Q: What does DFT (PBEsol) give for a sheet of MoTeSe (remark: doubtful: it includes the strain energy of another functional's geometry)?
A: The E_mix (reference: MoTe₂ and MoSe₂ sheets of the same type) is 11.85 meV per atom.